Calculated properties

r2SCAN on r2SCAN+rVV10 geometries predicts that intact adsorbed SiMe3(OMe) on (101) face of alpha-cristobalite SiO₂ carrying 4.9 hydroxyls per square nanometre as single silanols (at a coverage of 0.61/nm²) has a ΔE_vac relative to the adsorbate-free surface of -0.41 eV.